crystal, symmetry, case, functional, lowering of its energy by relaxation [eV], mean bond length within the island [Å], mean height above the clean terrace [Å]
Ti, P6₃/mmc, "triangular Ti_6 island on the (0001) face, unreconstructed, one layer high on the crystal's own sites, 6×6 cell, bounded by B steps (triangular microfacets)", GGA-PBEsol, 1.00, 2.897, 2.07